Calculated properties

1. HgP4 [P21/c], neutral P-on-Hg antisite defect, 40 atoms per supercell: r²SCAN mean radial displacement of the defect's first coordination shell (positive outward) -0.088 angstrom, largest displacement of a host atom 0.692 angstrom
2. Ge3C [P3m1], neutral Ge vacancy (site 2 of 6), 32-atom cell: GGA-PBEsol mean radial displacement of the defect's first coordination shell (positive outward) -0.450 angstrom, largest displacement of a host atom 0.625 angstrom
3. CaSb2Zn2 [P-3m1], neutral vacancy on the Ca sublattice, 30 atoms per supercell: GGA-PBE mean radial displacement of the defect's first coordination shell (positive outward) -0.095 angstrom, largest displacement of a host atom 0.103 angstrom
4. CN2Ti3 [P-3m1], neutral vacancy on the C sublattice, 24 atoms per supercell: r²SCAN mean radial displacement of the defect's first coordination shell (positive outward) 0.074 angstrom, largest displacement of a host atom 0.075 angstrom